First-principles data

r²SCAN+U predicts that K₂Mn(SO₄)₂·2H₂O (space group P1̄) has a bulk modulus divided by modulus of rigidity of 2.21, a P-wave velocity VP of 4.73 km/s, a vt of 2.52 km/s, an average speed of sound of 2.81 km/s, a Debye temperature (ΘD) of 367 K and a lower limit of lattice thermal conductivity of 1.0 W m⁻¹ K⁻¹.